Simulation summary

| Crystal | Symmetry | System | Method | Result |
|---|---|---|---|---|
| PbTcO3 | Imma | (100) face | the study of adsorption in HSE06+D4 (starting from r2SCAN's structures) | ΔE_ads(CO) at the HSE06-D4 level -0.75 eV; ΔE_ads(H2O) at the HSE06-D4 level -0.62 eV; HSE06-D4 relative adsorption energy ΔΔE_ads(CO − H2O) -0.13 eV |
| Na4CuSc2In3ZrS12 | P21/m | (001) face | the study of adsorption in HSE06+D4 (starting from r2SCAN+rVV10's structures) | ΔE_ads(CO) at the HSE06-D4 level -0.88 eV |
| PdSe | P42/mbc | (100) face | the study of adsorption in HSE06+D4 (starting from r2SCAN's structures) | ΔE_ads(CO) at the HSE06-D4 level -1.27 eV |
| ZnAlCrS4 | P4122 | (110) face | the study of adsorption in HSE06+D4 (starting from r2SCAN's structures) | ΔE_ads(CO) at the HSE06-D4 level -0.87 eV |